Calculated properties

We ran r2SCAN+rVV10 on an isolated Co atom adsorbed on Ir(111) covered by two pseudomorphic Cu overlayers (remark: this method missed its lab check on metal adatoms; the added element's arrangement is assumed) and found that its energy change on adsorbing an isolated atom on the surface (negative if bound) is -3.186 eV. We ran RPBE on a lone Ta adatom on the bare (010) face of NiSi (space group No. 62 in the Pnma setting, b shortest) (remark: the same calculation in r2SCAN+rVV10 missed its lab check on metal adatoms; the adatom is metastable, as it's lower once it enters or rearranges the surface; the thin slab distorts; the surface is metastable, as it has a lower form) and found that its energy change on adsorbing an isolated atom on the surface (negative if bound) is -6.851 eV.